When tetragonal Al9 La1 Ni2 [I41/amd] is calculated with r²SCAN, the colour CIELAB (L*) is 85, the colour CIELAB (a*) is -2, the colour CIELAB (b*) is 3 and the colour CIELAB (C*) is 4. When orthorhombic Al1 Ni3 Y4 [Pmm2] is calculated with r²SCAN, the colour CIELAB (L*) is 80, the colour CIELAB (a*) is 1, the colour CIELAB (b*) is 2 and the colour CIELAB (C*) is 3. We ran r²SCAN on rhombohedral Ag6 Pt1 [R-3m] and found that its colour CIELAB (L*) is 85, its colour CIELAB (a*) is 3, its colour CIELAB (b*) is 4 and its colour CIELAB (C*) is 5. When La2Pt8Sn [Amm2] is calculated with r²SCAN, the colour CIELAB (L*) is 80, the colour CIELAB (a*) is 1, the colour CIELAB (b*) is 5 and the colour CIELAB (C*) is 5. When Y5PdSe4 [C2/m] is calculated with r²SCAN, the colour CIELAB (L*) is 65, the colour CIELAB (a*) is 12, the colour CIELAB (b*) is 19 and the colour CIELAB (C*) is 22. We ran r²SCAN on tetragonal Ag3 Ba2 In5 [P-4m2] and found that its colour CIELAB (L*) is 82, its colour CIELAB (a*) is -2, its colour CIELAB (b*) is 3 and its colour CIELAB (C*) is 3. We ran r²SCAN on PdSnAs2 [C2/m] and found that its colour CIELAB (L*) is 80, its colour CIELAB (a*) is 1, its colour CIELAB (b*) is -2 and its colour CIELAB (C*) is 3. We ran r²SCAN on orthorhombic Pd1 Rh1 Zr2 [Amm2] and found that its colour CIELAB (L*) is 77, its colour CIELAB (a*) is 4, its colour CIELAB (b*) is 1 and its colour CIELAB (C*) is 4. We ran r²SCAN on B20 PdAl and found that its colour CIELAB (L*) is 75, its colour CIELAB (a*) is 11, its colour CIELAB (b*) is 4 and its colour CIELAB (C*) is 12. We ran r²SCAN on La6CoRuIn2 [Fm-3m] and found that its colour CIELAB (L*) is 77, its colour CIELAB (a*) is -3, its colour CIELAB (b*) is 5 and its colour CIELAB (C*) is 6. We ran r²SCAN on MgNb5Ru6 [Immm] and found that its colour CIELAB (L*) is 81, its colour CIELAB (a*) is 0.00, its colour CIELAB (b*) is 0.00 and its colour CIELAB (C*) is 1. We ran r²SCAN on cubic Laves phase UIr2 and found that its colour CIELAB (L*) is 83, its colour CIELAB (a*) is 0.00, its colour CIELAB (b*) is 3 and its colour CIELAB (C*) is 3.